LuAgTe2 (P3m1)
functional: r2SCAN+rVV10
theoretical density: 7.36 g cm⁻³
energy above the lowest-energy combination of other phases: 40 meV per atom
cohesive energy: 4.15 eV atom⁻¹
expt.: density 8.06 g/cm³ (trigonal, CuScS2 type, X-ray)

Ag3TeI (R3)
functional: r2SCAN+rVV10
theoretical density: 7.32 g cm⁻³
energy above the lowest-energy combination of other phases: 24 meV per atom
cohesive energy: 2.82 eV atom⁻¹

BeICl (C2/c)
functional: rev-vdW-DF2
theoretical density: 3.28 g cm⁻³

YMgPdSn (F-43m)
functional: r²SCAN
theoretical density: 6.84 g cm⁻³
energy above the lowest-energy combination of other phases: 260 meV per atom
cohesive energy: 3.84 eV atom⁻¹
Fermi-level density of states: 0.38 per eV per atom

Pb2SBr2 (R-3m)
functional: r2SCAN+rVV10
theoretical density: 6.44 g cm⁻³
energy above the lowest-energy combination of other phases: 37 meV per atom
cohesive energy: 3.32 eV atom⁻¹

Sr2MgAl3 (P63/mmc)
functional: r²SCAN
theoretical density: 3.09 g cm⁻³
energy above the lowest-energy combination of other phases: 33 meV per atom
cohesive energy: 2.90 eV atom⁻¹
Fermi-level density of states: 0.58 per eV per atom

monoclinic LaBiOS2
functional: rev-vdW-DF2
theoretical density: 6.21 g cm⁻³
energy above the lowest-energy combination of other phases: 1 meV per atom

NaBe4P3 (P-3m1)
functional: r2SCAN+rVV10
theoretical density: 2.15 g cm⁻³
energy above the lowest-energy combination of other phases: 82 meV per atom
cohesive energy: 3.78 eV atom⁻¹

Ge2Sb2Se5 (P-3m1)
functional: optB86b-vdW
theoretical density: 5.78 g cm⁻³
energy above the lowest-energy combination of other phases: 3 meV per atom

Na2CdSn (P63/mmc)
functional: rev-vdW-DF2
theoretical density: 4.19 g cm⁻³
energy above the lowest-energy combination of other phases: -39 meV per atom
Fermi-level density of states: 0.08 per eV per atom

Li2TcN3 (C2/m)
functional: r²SCAN
theoretical density: 4.65 g cm⁻³
cohesive energy: 4.12 eV atom⁻¹
Fermi-level density of states: 0.055 per eV per atom

AgTaSe2 (P63mc)
functional: r2SCAN+rVV10
theoretical density: 9.18 g cm⁻³
energy above the lowest-energy combination of other phases: 110 meV per atom
cohesive energy: 4.82 eV atom⁻¹
Fermi-level density of states: 0.10 per eV per atom

Cs2UO4 (I4/mmm)
functional: r²SCAN
theoretical density: 6.49 g cm⁻³
energy above the lowest-energy combination of other phases: -107 meV per atom
cohesive energy: 5.44 eV atom⁻¹
expt.: density 6.6 g/cm³ (tetragonal, 298 K)

LuPd2CdSb2 (P-4m2)
functional: GGA-PBEsol
theoretical density: 9.39 g cm⁻³
Fermi-level density of states: 0.34 per eV per atom

Li3S2 (P-3m1)
functional: r²SCAN
theoretical density: 1.68 g cm⁻³
energy above the lowest-energy combination of other phases: 78 meV per atom
cohesive energy: 3.41 eV atom⁻¹

Sr2Pt2In (C2/c)
functional: r²SCAN
theoretical density: 8.97 g cm⁻³
energy above the lowest-energy combination of other phases: -30 meV per atom
cohesive energy: 4.39 eV atom⁻¹
Fermi-level density of states: 0.35 per eV per atom

anatase HfO2 (I41/amd)
functional: r²SCAN
theoretical density: 8.32 g cm⁻³
energy above the lowest-energy combination of other phases: 33 meV per atom
cohesive energy: 7.78 eV atom⁻¹
expt.: HfO2 (phase not stated): density 10.2 g/cm³, cohesive energy 7.815 eV per atom (heats of formation)

CaPdAs (I41md)
functional: GGA-PBEsol
theoretical density: 5.87 g cm⁻³
Fermi-level density of states: 0.33 per eV per atom

LiGa (P4/mmm)
functional: r²SCAN
theoretical density: 4.14 g cm⁻³
cohesive energy: 2.48 eV atom⁻¹
Fermi-level density of states: 0.306 per eV per atom

TcIr3PtBe3 (I4/mmm)
functional: r²SCAN
theoretical density: 15.87 g cm⁻³
energy above the lowest-energy combination of other phases: 14 meV per atom
cohesive energy: 6.17 eV atom⁻¹
Fermi-level density of states: 0.28 per eV per atom

Ba2MgBr6 (P-62m)
functional: r2SCAN+rVV10
theoretical density: 4.88 g cm⁻³
cohesive energy: 3.83 eV atom⁻¹

BaGe5 (Imma)
functional: r²SCAN
theoretical density: 5.82 g cm⁻³
energy above the lowest-energy combination of other phases: 123 meV per atom
cohesive energy: 3.76 eV atom⁻¹
Fermi-level density of states: 0.21 per eV per atom

AlHS2 (Pmn21)
functional: r²SCAN
theoretical density: 2.20 g cm⁻³

HfTeI (P-1)
functional: r2SCAN+rVV10
theoretical density: 7.51 g cm⁻³
cohesive energy: 4.44 eV atom⁻¹
Fermi-level density of states: 0.508 per eV per atom

AuCrS2 (R-3m)
functional: r2SCAN+rVV10
theoretical density: 6.86 g cm⁻³
energy above the lowest-energy combination of other phases: -60 meV per atom
cohesive energy: 4.17 eV atom⁻¹

ScHfOsIr (F-43m)
functional: r²SCAN
theoretical density: 14.95 g cm⁻³
energy above the lowest-energy combination of other phases: 37 meV per atom
cohesive energy: 7.32 eV atom⁻¹
Fermi-level density of states: 0.13 per eV per atom

CsInSiS4 (P4/nbm)
functional: r2SCAN+rVV10
theoretical density: 2.93 g cm⁻³
energy above the lowest-energy combination of other phases: 32 meV per atom
cohesive energy: 3.96 eV atom⁻¹

SrIrH7 (P21/m)
functional: r2SCAN+rVV10
theoretical density: 5.56 g cm⁻³
energy above the lowest-energy combination of other phases: -15 meV per atom
cohesive energy: 3.31 eV atom⁻¹

Y2CuSi3 (P-6m2)
functional: r²SCAN
theoretical density: 4.82 g cm⁻³
energy above the lowest-energy combination of other phases: 94 meV per atom
cohesive energy: 5.06 eV atom⁻¹
Fermi-level density of states: 0.42 per eV per atom

BaSn2As2 (R-3m)
functional: vdW-DF3-opt2
theoretical density: 5.88 g cm⁻³
Fermi-level density of states: 0.02 per eV per atom

HgTl3 (R-3m)
functional: r2SCAN+rVV10
theoretical density: 12.11 g cm⁻³
energy above the lowest-energy combination of other phases: 27 meV per atom
cohesive energy: 1.94 eV atom⁻¹
Fermi-level density of states: 0.52 per eV per atom

Mg2VN3 (Cc)
functional: r²SCAN
theoretical density: 3.24 g cm⁻³
energy above the lowest-energy combination of other phases: 42 meV per atom
cohesive energy: 4.86 eV atom⁻¹